DFT results

substitutional N at the O site in low-density amorphous InGaZnO$_{4}$ (ρ = 4.75 g/cm³), O site originally coordinated by two Ga (1.84, 2.02 Å), one In (2.25 Å) and one Zn (2.35 Å) by DD-PBE0 (remark: a learned potential made the glass; not checked against measurements, and a related check on crystals missed; one site in one model) -> reaction energy of filling the O vacancy (negative if favourable) (from ½N2, charge 0 when empty and -1 when filled, Fermi level at the conduction band minimum) -1.08 eV